Simulation summary

According to r²SCAN on HSE06 geometries, the oxygen-hafnium pair (O_i–Hf_Zr) in monoclinic ZrO2 (charge -1, spin 1/2, about C1 symmetry, nucleus: O with 3 Zr at 2.05 to 2.16 Å, 2.51 Å from the atom with the most spin) (remark: this charge is never the stable one; in a test radical the isotropic part was over 25% off the all-electron value) has a ¹⁷O hyperfine coupling (A_xx + A_yy + A_zz)/3 of -10.5 MHz and a ¹⁷O anisotropic HFCC A_aniso (A∥ = A_iso + 2A_aniso) of -6.91 MHz.
At the DD-PBE0 on HSE06 geometries level, Fe on Ga's site next to Si on Ga's site in β-Ga2O3 (space group C2/m) (charge +1, spin 5/2, on the Ga site with 4 O at a mean 1.84 Å and the Ga site with 6 O at a mean 2.00 Å, about Cs symmetry, nucleus: O with 1 Si at 1.65 Å and 1 Fe at 2.10 Å, 2.1 Å from the atom with the most spin) shows a ¹⁷O hyperfine coupling (A_xx + A_yy + A_zz)/3 of -9.74 MHz, a ¹⁷O anisotropic HFCC A_aniso (A∥ = A_iso + 2A_aniso) of -2.42 MHz, a ¹⁷O C_Q of -3.51 MHz and a N↑ − N↓ in the atom's Voronoi cell of 0.065 electrons.
At the PBEsol on HSE06 geometries level, F on O's site next to Ga on Al's site in θ-Al2O3 (space group C2/m) (charge 0, spin 1/2, on the Al site with 4 O at a mean 1.77 Å and the O site with 3 Al at a mean 1.83 Å, about Cs symmetry, nucleus: O with 1 Ga at 1.89 Å and 3 Al at 1.89 to 1.92 Å, 1.89 Å from the atom with the most spin) (remark: this charge is never the stable one) shows a ¹⁷O hyperfine coupling (A_xx + A_yy + A_zz)/3 of -121 MHz, a ¹⁷O anisotropic HFCC A_aniso (A∥ = A_iso + 2A_aniso) of -13.5 MHz, a ¹⁷O C_Q of -1.23 MHz and a N↑ − N↓ in the atom's Voronoi cell of 0.092 electrons.
According to DD-PBE0 on HSE06 geometries, the vacancy-niobium pair (V_O–Nb_Hf) in monoclinic HfO2 (space group #14) (charge -1, spin 1, on the O site with 4 Hf at a mean 2.20 Å, about C1 symmetry, nucleus: O with 3 Hf at 2.04 to 2.13 Å, 3.52 Å from the atom with the most spin) has a ¹⁷O hyperfine coupling (A_xx + A_yy + A_zz)/3 of -3.34 MHz, a ¹⁷O anisotropic HFCC A_aniso (A∥ = A_iso + 2A_aniso) of -1.46 MHz and a N↑ − N↓ in the atom's Voronoi cell of 0.030 electrons.
According to hybrid DFT (HSE06), the vacancy-nitrogen pair (V_Y–N_O) in cubic Y2O3 (space group #206) (charge 0, spin 1, on the Y site with 6 O at a mean 2.28 Å, about C1 symmetry, nucleus: O with 1 N at 1.26 Å and 2 Y at 2.61 to 2.63 Å, 1.26 Å from the atom with the most spin) has a ¹⁷O hyperfine coupling (A_xx + A_yy + A_zz)/3 of -26.9 MHz, a ¹⁷O anisotropic HFCC A_aniso (A∥ = A_iso + 2A_aniso) of 24.7 MHz, a ¹⁷O C_Q of -8.11 MHz, a η_Q of 0.23, a N↑ − N↓ in the atom's Voronoi cell of 0.546 electrons and a site-projected net spin of s character (PAW sphere) of 0.009 electrons.
According to hybrid DFT (HSE06), B on Mg's site next to Li on Mg's site in MgO (space group Fm-3m) (charge +1, spin 1/2, about Cs symmetry, nucleus: O with 5 Mg at 2.01 to 2.06 Å, 3.07 Å from the atom with the most spin, mean of 2 alike) (remark: HSE06, which gave the structure, may spread the hole too far) has a ¹⁷O hyperfine coupling (A_xx + A_yy + A_zz)/3 of -3.47 MHz, a ¹⁷O anisotropic HFCC A_aniso (A∥ = A_iso + 2A_aniso) of -6.07 MHz, a ¹⁷O C_Q of 0.92 MHz, a η_Q of 0.84, a N↑ − N↓ in the atom's Voronoi cell of 0.035 electrons and a site-projected net spin of s character (PAW sphere) of 0.001 electrons.
At the PBEsol on HSE06 geometries level, the hydrogen-scandium pair (H_i–Sc_Hf) in ordered Hf0.5Zr0.5O2 (space group #7) (polar orthorhombic phase, Hf and Zr in alternate (001) planes, charge +1, spin 1/2, about C1 symmetry, nucleus: O with 2 Hf at 2.02 to 2.23 Å and 1 Zr at 2.17 Å, 2.57 Å from the atom with the most spin) shows a ¹⁷O hyperfine coupling (A_xx + A_yy + A_zz)/3 of -10.3 MHz, a ¹⁷O anisotropic HFCC A_aniso (A∥ = A_iso + 2A_aniso) of -21.3 MHz, a ¹⁷O C_Q of 1.86 MHz and a N↑ − N↓ in the atom's Voronoi cell of 0.137 electrons.
According to hybrid DFT (HSE06), a titanium dopant on a hafnium site in hafnon (HfSiO4) (charge +1, spin 1/2, about C1 symmetry, nucleus: O with 1 Si at 1.65 Å, 1 Ti at 2.08 Å and 1 Hf at 2.32 Å, 2.63 Å from the atom with the most spin) has a ¹⁷O hyperfine coupling (A_xx + A_yy + A_zz)/3 of -8.79 MHz, a ¹⁷O anisotropic HFCC A_aniso (A∥ = A_iso + 2A_aniso) of -4.18 MHz, a ¹⁷O C_Q of 4.14 MHz, a η_Q of 0.65, a N↑ − N↓ in the atom's Voronoi cell of 0.023 electrons and a site-projected net spin of s character (PAW sphere) of 0.001 electrons.
At the PBEsol on HSE06 geometries level, a manganese dopant on a titanium site in anatase TiO2 (charge 0, spin 3/2, about D2d symmetry, nucleus: O with 1 Mn at 1.90 Å and 2 Ti at 1.93 to 1.99 Å, 1.9 Å from the atom with the most spin, mean of 4 alike) shows a ¹⁷O hyperfine coupling (A_xx + A_yy + A_zz)/3 of -0.06 MHz, a ¹⁷O anisotropic HFCC A_aniso (A∥ = A_iso + 2A_aniso) of 2.36 MHz, a ¹⁷O C_Q of -3.37 MHz and a N↑ − N↓ in the atom's Voronoi cell of 0.036 electrons.
According to PBEsol on HSE06 geometries, a copper dopant on a germanium site in rutile GeO2 (charge 0, spin 3/2, about Cs symmetry, nucleus: O with 3 Ge at 1.87 to 1.93 Å, 4.44 Å from the atom with the most spin, mean of 2 alike) (remark: not a gapped ground state in this method) has a ¹⁷O hyperfine coupling (A_xx + A_yy + A_zz)/3 of -1.24 MHz, a ¹⁷O anisotropic HFCC A_aniso (A∥ = A_iso + 2A_aniso) of -2.19 MHz, a ¹⁷O C_Q of 7.25 MHz and a N↑ − N↓ in the atom's Voronoi cell of 0.038 electrons.
At the DD-PBE0 on HSE06 geometries level, a cobalt dopant on a lanthanum site in A-type La2O3 (charge +1, spin 5/2, about C3v symmetry, nucleus: O with 1 Co at 1.79 Å and 3 La at 2.62 to 2.70 Å, 1.79 Å from the atom with the most spin, mean of 3 alike) shows a ¹⁷O hyperfine coupling (A_xx + A_yy + A_zz)/3 of -13.4 MHz, a ¹⁷O anisotropic HFCC A_aniso (A∥ = A_iso + 2A_aniso) of 2.28 MHz, a ¹⁷O C_Q of 2.20 MHz and a N↑ − N↓ in the atom's Voronoi cell of 0.451 electrons.
According to PBEsol on HSE06 geometries, the zinc-hafnium pair (Zn_Ga–Hf_In) in InGaZnO4 (space group #10) (Ga and Zn ordered in rows, charge +1, spin 1/2, on the In site with 6 O at a mean 2.19 Å, about Cs symmetry, nucleus: O with 1 Ga at 1.95 Å and 3 In at 2.18 to 2.25 Å, 2.69 Å from the atom with the most spin) (remark: not a gapped ground state in this method) has a ¹⁷O hyperfine coupling (A_xx + A_yy + A_zz)/3 of 0.87 MHz, a ¹⁷O anisotropic HFCC A_aniso (A∥ = A_iso + 2A_aniso) of -3.84 MHz, a ¹⁷O C_Q of -1.22 MHz and a N↑ − N↓ in the atom's Voronoi cell of 0.022 electrons.
At the PBEsol on HSE06 geometries level, a ruthenium dopant on a titanium site in tetragonal SrTiO3 (charge +2, spin 1, about C1 symmetry, nucleus: O with 1 Ti at 1.96 Å, 1 Ru at 1.97 Å and 2 Sr at 2.72 to 2.76 Å, 1.97 Å from the atom with the most spin) (remark: some of the distortion may be the host's own) shows a ¹⁷O hyperfine coupling (A_xx + A_yy + A_zz)/3 of 0.35 MHz, a ¹⁷O anisotropic HFCC A_aniso (A∥ = A_iso + 2A_aniso) of 3.31 MHz, a ¹⁷O C_Q of -3.67 MHz and a N↑ − N↓ in the atom's Voronoi cell of 0.092 electrons.
At the r²SCAN on HSE06 geometries level, the phosphorus-gallium pair (P_Si–Ga_Si) in alpha-quartz SiO2 (charge +1, spin 1/2, about C1 symmetry, nucleus: O with 2 Si at 1.60 to 1.64 Å, 2.51 Å from the atom with the most spin) (remark: HSE06, which gave the structure, may spread the hole too far; in a test radical the isotropic part was over 25% off the all-electron value) shows a ¹⁷O hyperfine coupling (A_xx + A_yy + A_zz)/3 of -18.7 MHz and a ¹⁷O anisotropic HFCC A_aniso (A∥ = A_iso + 2A_aniso) of -17.8 MHz.